BaPbSO$_6$ in P312 by r2SCAN → static dielectric constant κ 15.2